Computed values

## reaction MoH2Cp2* + H* → MoH2(Cp)* + CpH* on Si-terminated tetragonal MoSi2(112) precovered with 7.3 H per nm², lateral cell area: 1.65 nm²
RPBE//rev-vdW-DF2 results
remark: the surface itself rearranges; the path may rise further; only an estimate, as no saddle converged
activation barrier from reactants adsorbed at infinite separation: 1.79 eV

## Zr(C2H5)F3* + H* → ZrF3* + C2H6* on Al-terminated D0₂₃-ZrAl3(110)
RPBE//rev-vdW-DF2 results
remark: the saddle is only one stage's, and another may be higher; DFT didn't follow the whole path
activation barrier from reactants adsorbed at infinite separation: 0.56 eV

## surface reaction Rh(CH2CHCH2)(CO)2(ads) + O(ads) → Rh(CO)2(ads) + CH2CH(CH2)O(ads) on Rh(100)
optB88-vdW//rev-vdW-DF2 results
remark: the same calculation in rev-vdW-DF2 missed its lab check; the saddle is only one stage's, and another may be higher; a much lower path may exist; DFT didn't follow the whole path
activation barrier from reactants adsorbed at infinite separation: 1.20 eV

## the reaction TiBr4* + SiI3* → TiBr3* + SiBrI3* on Si/Ti-terminated C54-TiSi2(131) (axes a < b < c)
r2SCAN+rVV10//rev-vdW-DF2 results
remark: the same calculation in rev-vdW-DF2 missed its lab check; a reactant or product has no intact minimum; further bonds break past the saddle
activation barrier from reactants adsorbed at infinite separation: 1.13 eV